Simulation summary

Within LDA, trigonal GeSSe5Sn2 in P3m1, No. 156 is found to have a volume of 22.9 Å³/atom. MnP-type nickel monosilicide in Pnma, No. 62 (under uniaxial strain of +2% in the [100] direction, other dimensions fixed) was studied in HSE06, where its density of states within about 0.2 eV of the Fermi level equals 0.208 states/eV per atom, its energy relative to the unstrained cell equals 4.446 meV/atom and its uniaxial stress, positive in tension equals 5.703 GPa. Within HSE06, HgZn3SeTe3 in Pmm2 is found to have a lowest optical phonon at the zone centre (negative if imaginary) of 30.73 cm⁻¹. hexagonal AgGaMn in P6_3/mmc, No. 194 was studied in r2SCAN, where its net moment equals 1.29 μB/atom. Within SevenNet-l3i5 (machine-learned potential), cubic AlLu in Pm-3m, No. 221 (uniaxial strain ε = -1.6% along [001]) is found to have a volume of 21.8 Å³/atom. trigonal S4Te2Zr3 in P-3m1, No. 164 was studied in r2SCAN, where its density of states within about 0.2 eV of the Fermi level equals 0.205 states/eV per atom. orthorhombic CuRhZr4 in Cmmm, No. 65 was studied in r2SCAN (remark: without LO-TO splitting), where its top optical phonon equals 228 cm-1. tetragonal Cl2MnO2Sr2 in I4/mmm, No. 139 (uniaxial strain ε = -1.6% along [001]) was studied in PBEsol, where its volume equals 17.4 Å³/atom. Within r2SCAN, monoclinic B3N4Ti in Pm, No. 6 is found to have a lattice constant a of 4.397 Å, a lattice constant b of 2.585 Å, a lattice constant c of 5.464 Å, a density of 3.646 g/cm³, a mean distance to the nearest neighbour of 1.544 Å and a β of the conventional cell of 91.07 °. rhombohedral PbSe2Sr in R-3m, No. 166 (in the CaPbSe2 lattice) was studied in HSE12, where its calculated band gap equals 2.31 eV. Y5In in P4/mmm was studied in r2SCAN, where its density of states within about 0.4 eV of the Fermi level equals 1.301 states/eV per atom and its highest zone-centre vibration of the computed cell equals 160.0 cm⁻¹. Within HSE06, orthorhombic Al2Cu2GaNiTi3 in Amm2, No. 38 is found to have a density of states within about 0.2 eV of the Fermi level of 0.404 states/eV per atom. trigonal tricalcium diarsenide in P-3m1, No. 164 was studied in PET-OMAD-S (machine-learned potential), where its energy of formation equals -1.15 eV/atom. Zr4TiGa in P4/mmm was studied in HISS, where its calculated band gap equals 0.00 eV. LaOs2Al2B in P4/mmm was studied in PBEsol, where its density of states within about 0.2 eV of the Fermi level equals 0.340 states/eV per atom, its shear modulus (Hill average) equals 108.8 GPa, its Young's modulus (Hill average) equals 266.3 GPa, its elastic constant C11 equals 394.2 GPa, its elastic constant C12 equals 96.57 GPa and its elastic constant C13 equals 60.40 GPa. tetragonal CdPb2SSe2 in I4mm, No. 107 was studied in MACE-MPA-0 (machine-learned potential), where its lowest optical phonon at the zone centre (negative if imaginary) equals -34.31 cm⁻¹. Within PET-OMat-S (machine-learned potential), tetragonal Co2MnPd in P4mm, No. 99 (pressure: 3 GPa) is found to have a lowest optical phonon at the zone centre (negative if imaginary) of 115.0 cm⁻¹. trigonal BaBrLuO6 in P312, No. 149 (in the BaLuO6I lattice) was studied in r²SCAN+D4, where its lowest optical phonon at the zone centre (negative if imaginary) equals 70.52 cm⁻¹, its mean electronic relative permittivity equals 3.563 and its long-wavelength refractive index (mean over directions) equals 1.888. Within r2SCAN, cubic ordered FeSn0.5Ge0.5 in Fm-3m, No. 225 (in the Fe2AlGe lattice) is found to have a net moment of 0.00 μB/atom. Within r2SCAN, α-ThSi2-type lanthanum disilicide (remark: without LO-TO splitting) is found to have a top optical phonon of 426 cm-1. Within r2SCAN, hexagonal N5W3Zr2 in P-6m2, No. 187 is found to have a volume of 11.0 Å³/atom. Within DSH, tetragonal Au2Cs3I in P4/mmm, No. 123 is found to have a calculated band gap of 2.37 eV. Within EAM (force field), tetragonal AlPd2Pt in I4/mcm, No. 140 (remark: doubtful) is found to have an elastic constant C44 of 73.23 GPa, a Poisson's ratio (Hill average) of 0.376, a longitudinal speed of sound in a polycrystal of 4.755 km/s, a transverse speed of sound in a polycrystal of 2.118 km/s and an elastic Debye temperature of 289.1 K. beta1-AlCu3 (+1% (111) biaxial strain) was studied in HSE06, where its lowest optical phonon at the zone centre (negative if imaginary) equals 145.2 cm⁻¹.